Relaxed structures from a DFT study of SiH3OCH(CH3)2 adsorbed on Si/Ti-terminated C54-TiSi2(131) (axes a < b < c)

They can include metastable forms and reference structures, such as a clean host or a free molecule. Learned potentials proposed many of the starting structures, and made any amorphous part.

A slab (C3H10OSi49Ti24), relaxed in rev-vdW-DF2 with the first 36 atoms held:
87
Lattice="11.2998 0 0 -0.3276 9.7828 0 0 0 25" pbc="T T F"
Ti 2.534 0.134 6.02
Si -0.004 1.211 6
Si 8.731 2.317 6.04
Ti 6.192 3.394 6.02
Si 3.653 4.472 6
Si 1.088 5.578 6.04
Ti 9.849 6.655 6.02
Si 7.311 7.733 6
Si 4.746 8.839 6.04
Si 6.667 0.95 6.575
Si 4.103 2.057 6.615
Ti 1.564 3.134 6.596
Si 10.325 4.211 6.575
Si 7.76 5.317 6.615
Ti 5.221 6.395 6.596
Si 2.682 7.472 6.575
Si 0.117 8.578 6.615
Ti 8.879 9.656 6.596
Si 4.083 0.167 8.302
Si 1.518 1.274 8.342
Ti 10.279 2.351 8.322
Si 7.74 3.428 8.302
Si 5.175 4.535 8.342
Ti 2.636 5.612 8.322
Si 0.098 6.689 8.302
Si 8.832 7.796 8.342
Ti 6.294 8.873 8.322
Si 8.189 1.013 8.918
Ti 5.651 2.09 8.898
Si 3.112 3.168 8.878
Si 0.547 4.274 8.918
Ti 9.308 5.351 8.898
Si 6.769 6.428 8.878
Si 4.204 7.535 8.918
Ti 1.666 8.612 8.898
Si 10.427 9.69 8.878
Si 5.637 0.237 10.637
Si 0.514 2.392 10.63
Si 4.182 5.658 10.628
Si 7.851 8.897 10.608
Ti 3.056 1.347 10.743
Si 9.248 3.521 10.686
Ti 6.712 4.59 10.668
Si 1.618 6.79 10.686
Ti 10.366 7.849 10.677
Ti 9.739 1.034 11.181
Si 7.226 2.141 11.199
Ti 2.084 4.313 11.171
Si 10.885 5.407 11.171
Ti 5.76 7.572 11.194
Si 3.266 8.674 11.18
Si 0.944 0.005 11.281
Si 4.623 3.276 11.317
Si 8.27 6.515 11.287
Ti 7.162 0.247 12.865
Ti 10.773 3.542 12.875
Si 8.345 4.525 12.891
Si 5.629 5.743 12.944
Ti 3.147 6.82 12.898
Si 0.697 7.788 12.898
Si 4.739 1.266 12.974
Si 1.928 2.507 12.99
Si 9.285 8.981 12.959
Ti 2.535 0.028 13.449
Ti 9.868 6.509 13.448
Si 11.239 1.057 13.474
Si 8.79 2.048 13.508
Si 3.531 4.352 13.454
Si 1.103 5.354 13.517
Si 7.276 7.561 13.507
Si 4.798 8.621 13.514
Ti 6.2 3.303 13.668
Si 3.913 1.424 15.242
H 2.686 0.411 15.351
O 6.25 3.501 15.442
H 3.401 2.606 15.994
H 4.949 0.741 16.085
H 5.669 5.977 16.332
H 8.098 5.195 16.375
H 8.485 3.511 16.834
C 6.363 3.974 16.775
H 4.367 4.832 16.755
C 7.815 4.359 17.035
C 5.398 5.134 16.987
H 6.082 3.131 17.436
H 5.436 5.476 18.032
H 7.948 4.676 18.08

A slab (C3H10OSi49Ti24), relaxed in rev-vdW-DF2 with the first 36 atoms held:
87
Lattice="11.2998 0 0 -0.3276 9.7828 0 0 0 25" pbc="T T F"
Ti 2.534 0.134 6.02
Si -0.004 1.211 6
Si 8.731 2.317 6.04
Ti 6.192 3.394 6.02
Si 3.653 4.472 6
Si 1.088 5.578 6.04
Ti 9.849 6.655 6.02
Si 7.311 7.733 6
Si 4.746 8.839 6.04
Si 6.667 0.95 6.575
Si 4.103 2.057 6.615
Ti 1.564 3.134 6.596
Si 10.325 4.211 6.575
Si 7.76 5.317 6.615
Ti 5.221 6.395 6.596
Si 2.682 7.472 6.575
Si 0.117 8.578 6.615
Ti 8.879 9.656 6.596
Si 4.083 0.167 8.302
Si 1.518 1.274 8.342
Ti 10.279 2.351 8.322
Si 7.74 3.428 8.302
Si 5.175 4.535 8.342
Ti 2.636 5.612 8.322
Si 0.098 6.689 8.302
Si 8.832 7.796 8.342
Ti 6.294 8.873 8.322
Si 8.189 1.013 8.918
Ti 5.651 2.09 8.898
Si 3.112 3.168 8.878
Si 0.547 4.274 8.918
Ti 9.308 5.351 8.898
Si 6.769 6.428 8.878
Si 4.204 7.535 8.918
Ti 1.666 8.612 8.898
Si 10.427 9.69 8.878
Si 9.268 3.47 10.63
Ti 6.69 4.584 10.622
Si 4.171 5.651 10.628
Si 7.817 8.923 10.613
Si 5.585 0.267 10.698
Ti 3.051 1.332 10.687
Si 0.521 2.39 10.659
Si 1.602 6.771 10.691
Ti 10.355 7.851 10.674
Ti 9.749 1.01 11.187
Si 7.213 2.146 11.217
Ti 2.098 4.294 11.198
Si 10.856 5.397 11.181
Ti 5.738 7.571 11.211
Si 3.236 8.666 11.184
Si 4.624 3.262 11.31
Si 8.242 6.548 11.259
Si 0.63 9.771 11.275
Si 8.301 4.541 12.639
Ti 7.124 0.257 12.893
Ti 3.14 6.806 12.898
Si 4.691 1.327 12.951
Si 2.018 2.486 13.015
Ti 10.711 3.564 13.016
Si 5.624 5.715 12.955
Si 0.652 7.819 12.953
Si 9.251 8.979 12.987
Ti 2.551 0.006 13.441
Si 0.025 0.989 13.441
Si 1.099 5.396 13.426
Si 8.813 1.935 13.514
Si 3.596 4.337 13.507
Ti 9.812 6.464 13.512
Si 7.252 7.53 13.486
Si 4.745 8.645 13.54
Ti 6.326 3.304 13.606
H 10.996 3.756 14.796
Si 9.329 4.13 15.116
O 7.531 3.897 15.286
H 9.407 5.738 15.291
H 5.005 3.177 15.749
H 6.125 1.837 16.215
H 5.703 5.618 16.31
C 5.758 2.837 16.494
C 6.899 3.834 16.605
H 9.624 3.791 16.55
C 6.451 5.226 17.017
H 7.302 5.921 17.037
H 7.66 3.455 17.309
H 5.211 2.75 17.445
H 6.002 5.196 18.021

A slab (C3H10OSi49Ti24), relaxed in rev-vdW-DF2 with the first 36 atoms held:
87
Lattice="11.2998 0 0 -0.3276 9.7828 0 0 0 25" pbc="T T F"
Ti 2.534 0.134 6.02
Si -0.004 1.211 6
Si 8.731 2.317 6.04
Ti 6.192 3.394 6.02
Si 3.653 4.472 6
Si 1.088 5.578 6.04
Ti 9.849 6.655 6.02
Si 7.311 7.733 6
Si 4.746 8.839 6.04
Si 6.667 0.95 6.575
Si 4.103 2.057 6.615
Ti 1.564 3.134 6.596
Si 10.325 4.211 6.575
Si 7.76 5.317 6.615
Ti 5.221 6.395 6.596
Si 2.682 7.472 6.575
Si 0.117 8.578 6.615
Ti 8.879 9.656 6.596
Si 4.083 0.167 8.302
Si 1.518 1.274 8.342
Ti 10.279 2.351 8.322
Si 7.74 3.428 8.302
Si 5.175 4.535 8.342
Ti 2.636 5.612 8.322
Si 0.098 6.689 8.302
Si 8.832 7.796 8.342
Ti 6.294 8.873 8.322
Si 8.189 1.013 8.918
Ti 5.651 2.09 8.898
Si 3.112 3.168 8.878
Si 0.547 4.274 8.918
Ti 9.308 5.351 8.898
Si 6.769 6.428 8.878
Si 4.204 7.535 8.918
Ti 1.666 8.612 8.898
Si 10.427 9.69 8.878
Si 0.524 2.397 10.629
Si 4.194 5.636 10.608
Si 1.652 6.759 10.636
Si 7.829 8.914 10.629
Si 5.591 0.261 10.686
Ti 3.055 1.329 10.669
Si 9.26 3.529 10.686
Ti 6.708 4.588 10.677
Ti 10.371 7.869 10.743
Ti 9.727 1.052 11.171
Si 7.228 2.146 11.171
Ti 2.102 4.311 11.194
Si 10.908 5.413 11.18
Ti 5.755 7.555 11.181
Si 3.241 8.662 11.199
Si 0.965 0.016 11.317
Si 4.613 3.254 11.287
Si 8.259 6.527 11.281
Ti 7.116 0.281 12.875
Si 4.688 1.264 12.893
Si 1.972 2.481 12.946
Ti 10.79 3.559 12.898
Si 8.34 4.528 12.899
Ti 3.177 6.769 12.865
Si 5.629 5.72 12.959
Si 0.755 7.788 12.973
Si 9.243 9.029 12.99
Ti 6.211 3.248 13.448
Ti 9.85 6.551 13.45
Si 11.174 1.092 13.456
Si 8.746 2.093 13.517
Si 3.619 4.3 13.507
Si 1.141 5.36 13.514
Si 7.254 7.58 13.474
Si 4.805 8.569 13.506
Ti 2.544 0.039 13.667
Si -0.07 7.949 15.242
O 2.592 0.223 15.443
H 10 6.938 15.351
H 10.723 9.132 15.993
H 0.965 7.263 16.084
H 2.189 2.723 16.349
H 4.553 1.747 16.434
H 0.794 1.681 16.739
C 2.715 0.668 16.785
H 4.79 0.033 16.879
C 1.841 1.899 16.992
C 4.188 0.93 17.078
H 2.026 9.625 17.428
H 1.888 2.228 18.041
H 4.325 1.224 18.128

A slab (C3H10OSi49Ti24), relaxed in rev-vdW-DF2 with the first 36 atoms held:
87
Lattice="11.2998 0 0 -0.3276 9.7828 0 0 0 25" pbc="T T F"
Ti 2.534 0.134 6.02
Si -0.004 1.211 6
Si 8.731 2.317 6.04
Ti 6.192 3.394 6.02
Si 3.653 4.472 6
Si 1.088 5.578 6.04
Ti 9.849 6.655 6.02
Si 7.311 7.733 6
Si 4.746 8.839 6.04
Si 6.667 0.95 6.575
Si 4.103 2.057 6.615
Ti 1.564 3.134 6.596
Si 10.325 4.211 6.575
Si 7.76 5.317 6.615
Ti 5.221 6.395 6.596
Si 2.682 7.472 6.575
Si 0.117 8.578 6.615
Ti 8.879 9.656 6.596
Si 4.083 0.167 8.302
Si 1.518 1.274 8.342
Ti 10.279 2.351 8.322
Si 7.74 3.428 8.302
Si 5.175 4.535 8.342
Ti 2.636 5.612 8.322
Si 0.098 6.689 8.302
Si 8.832 7.796 8.342
Ti 6.294 8.873 8.322
Si 8.189 1.013 8.918
Ti 5.651 2.09 8.898
Si 3.112 3.168 8.878
Si 0.547 4.274 8.918
Ti 9.308 5.351 8.898
Si 6.769 6.428 8.878
Si 4.204 7.535 8.918
Ti 1.666 8.612 8.898
Si 10.427 9.69 8.878
Si 5.617 0.211 10.624
Ti 3.048 1.317 10.628
Si 0.507 2.395 10.602
Si 4.167 5.647 10.617
Si 7.831 8.899 10.626
Si 9.247 3.524 10.695
Ti 6.702 4.58 10.682
Si 1.604 6.797 10.709
Ti 10.359 7.861 10.697
Ti 9.734 1.036 11.195
Si 7.238 2.123 11.163
Ti 2.086 4.318 11.221
Si 10.876 5.412 11.172
Ti 5.744 7.534 11.229
Si 3.229 8.676 11.239
Si 0.966 0.006 11.302
Si 4.604 3.264 11.285
Si 8.258 6.513 11.275
Si 4.69 1.22 12.684
Si 1.878 2.436 12.84
Ti 7.119 0.243 12.885
Ti 10.759 3.552 12.897
Si 8.312 4.542 12.929
Ti 3.154 6.79 12.903
Si 5.593 5.653 13.003
Si 0.706 7.887 12.996
Si 9.273 9.005 12.995
Ti 9.853 6.539 13.429
Si 11.199 1.052 13.518
Si 8.735 2.079 13.476
Ti 6.18 3.144 13.541
Si 1.014 5.45 13.487
Si 7.277 7.519 13.484
Ti 2.611 0.12 13.633
Si 3.441 4.32 13.561
Si 4.795 8.567 13.56
H 5.681 1.909 14.943
H 5.713 4.031 15.06
Si 4.337 2.777 15.205
O 3.266 1.324 15.317
H 1.211 9.119 15.748
H 2.878 8.606 16.223
H 0.756 1.706 16.331
C 2.022 9.238 16.501
C 2.75 0.915 16.631
H 4.235 3.18 16.639
C 1.591 1.808 17.041
H 1.89 2.865 17.072
H 3.582 1.012 17.349
H 1.604 8.858 17.445
H 1.234 1.521 18.042

A slab (C3H10OSi49Ti24), relaxed in rev-vdW-DF2 with the first 36 atoms held:
87
Lattice="11.2998 0 0 -0.3276 9.7828 0 0 0 25" pbc="T T F"
Ti 2.534 0.134 6.02
Si -0.004 1.211 6
Si 8.731 2.317 6.04
Ti 6.192 3.394 6.02
Si 3.653 4.472 6
Si 1.088 5.578 6.04
Ti 9.849 6.655 6.02
Si 7.311 7.733 6
Si 4.746 8.839 6.04
Si 6.667 0.95 6.575
Si 4.103 2.057 6.615
Ti 1.564 3.134 6.596
Si 10.325 4.211 6.575
Si 7.76 5.317 6.615
Ti 5.221 6.395 6.596
Si 2.682 7.472 6.575
Si 0.117 8.578 6.615
Ti 8.879 9.656 6.596
Si 4.083 0.167 8.302
Si 1.518 1.274 8.342
Ti 10.279 2.351 8.322
Si 7.74 3.428 8.302
Si 5.175 4.535 8.342
Ti 2.636 5.612 8.322
Si 0.098 6.689 8.302
Si 8.832 7.796 8.342
Ti 6.294 8.873 8.322
Si 8.189 1.013 8.918
Ti 5.651 2.09 8.898
Si 3.112 3.168 8.878
Si 0.547 4.274 8.918
Ti 9.308 5.351 8.898
Si 6.769 6.428 8.878
Si 4.204 7.535 8.918
Ti 1.666 8.612 8.898
Si 10.427 9.69 8.878
Si 5.605 0.222 10.644
Ti 3.037 1.331 10.627
Si 0.515 2.386 10.626
Si 4.164 5.66 10.611
Si 9.246 3.507 10.693
Ti 6.702 4.586 10.676
Si 1.6 6.778 10.687
Ti 10.37 7.848 10.678
Si 7.832 8.907 10.66
Ti 9.747 1.028 11.193
Si 7.201 2.134 11.192
Si 4.594 3.282 11.25
Ti 2.079 4.305 11.196
Si 10.876 5.4 11.18
Ti 5.754 7.54 11.228
Si 3.213 8.669 11.181
Si 0.964 0.003 11.302
Si 8.274 6.506 11.285
Si 4.64 1.298 12.697
Ti 10.792 3.537 12.892
Ti 3.143 6.787 12.878
Si 0.709 7.831 12.936
Ti 7.079 0.29 13.006
Si 1.988 2.458 12.97
Si 8.306 4.542 12.963
Si 5.611 5.697 12.978
Si 9.345 8.991 12.983
Si 8.768 2.114 13.431
Ti 9.874 6.517 13.443
Ti 2.64 0.025 13.538
Si 11.259 1.065 13.512
Si 3.56 4.311 13.453
Si 1.098 5.377 13.531
Si 7.365 7.511 13.456
Si 4.725 8.594 13.461
Ti 6.156 3.22 13.564
H 7.374 0.461 14.801
H 4.031 0.705 15.037
Si 5.69 0.703 15.133
O 5.888 2.431 15.46
H 5.895 5.082 16.062
H 3.711 3.744 16.429
H 5.787 0.127 16.519
H 7.461 4.308 16.454
C 5.728 3.045 16.79
C 6.408 4.4 16.762
H 3.796 2.117 17.158
C 4.255 3.116 17.151
H 6.259 2.371 17.484
H 6.377 4.857 17.761
H 4.141 3.555 18.153

A slab (C3H10OSi49Ti24), relaxed in rev-vdW-DF2 with the first 36 atoms held:
87
Lattice="11.2998 0 0 -0.3276 9.7828 0 0 0 25" pbc="T T F"
Ti 2.534 0.134 6.02
Si -0.004 1.211 6
Si 8.731 2.317 6.04
Ti 6.192 3.394 6.02
Si 3.653 4.472 6
Si 1.088 5.578 6.04
Ti 9.849 6.655 6.02
Si 7.311 7.733 6
Si 4.746 8.839 6.04
Si 6.667 0.95 6.575
Si 4.103 2.057 6.615
Ti 1.564 3.134 6.596
Si 10.325 4.211 6.575
Si 7.76 5.317 6.615
Ti 5.221 6.395 6.596
Si 2.682 7.472 6.575
Si 0.117 8.578 6.615
Ti 8.879 9.656 6.596
Si 4.083 0.167 8.302
Si 1.518 1.274 8.342
Ti 10.279 2.351 8.322
Si 7.74 3.428 8.302
Si 5.175 4.535 8.342
Ti 2.636 5.612 8.322
Si 0.098 6.689 8.302
Si 8.832 7.796 8.342
Ti 6.294 8.873 8.322
Si 8.189 1.013 8.918
Ti 5.651 2.09 8.898
Si 3.112 3.168 8.878
Si 0.547 4.274 8.918
Ti 9.308 5.351 8.898
Si 6.769 6.428 8.878
Si 4.204 7.535 8.918
Ti 1.666 8.612 8.898
Si 10.427 9.69 8.878
Si 0.518 2.395 10.618
Si 4.184 5.654 10.623
Si 7.829 8.912 10.647
Si 5.593 0.263 10.703
Ti 3.038 1.339 10.668
Si 9.266 3.509 10.676
Ti 6.706 4.581 10.676
Si 1.615 6.775 10.677
Ti 10.37 7.846 10.662
Ti 9.751 1.032 11.164
Si 7.226 2.14 11.19
Ti 2.088 4.304 11.189
Si 10.888 5.403 11.174
Si 3.232 8.674 11.174
Si 0.951 0 11.261
Si 4.612 3.266 11.258
Si 8.281 6.502 11.266
Ti 5.744 7.561 11.295
Si 4.608 1.343 12.923
Ti 10.796 3.537 12.881
Si 8.345 4.511 12.9
Ti 3.141 6.786 12.88
Si 0.691 7.8 12.886
Ti 7.116 0.282 12.969
Si 1.982 2.491 12.981
Si 5.626 5.676 12.988
Si 9.328 9.01 12.96
Ti 2.508 0.021 13.436
Ti 9.872 6.513 13.436
Si 7.423 7.484 13.437
Si 4.578 8.736 13.433
Si -0.02 1.046 13.464
Si 8.857 2.038 13.453
Si 3.56 4.324 13.476
Si 1.104 5.364 13.525
Ti 6.227 3.226 13.551
H 6.87 9.405 14.671
Si 6.775 1.143 15.398
O 6.381 2.916 15.504
H 5.56 0.64 16.136
H 7.7 5.208 16.117
H 5.143 5.26 16.171
H 7.903 1.129 16.389
H 8.572 3.774 16.74
C 6.409 3.616 16.796
H 4.252 3.845 16.798
C 7.694 4.418 16.886
C 5.155 4.458 16.926
H 6.406 2.819 17.56
H 5.125 4.924 17.922
H 7.769 4.893 17.876
